Simulation summary

YTaO4 (yttrium tantalate) [Cmmm, #65] / PBEsol / bulk modulus K 186 GPa
W3MoO12 [Pmm2], -2.4% biaxial strain in the (001) plane / WC / strain energy E_s 21.76 meV atom⁻¹ / mean in-plane stress (negative in compression) -9.988 GPa
AlGaO3 [Pm-3m, #221], on the lattice of InAlO3 / LDA / bulk modulus K 160 GPa
B2 ruthenium monosilicide, -2% uniaxial strain along [110] / PBEsol (remark: doubtful) / density of states within about 0.2 eV of the Fermi energy 0.126 states/eV per atom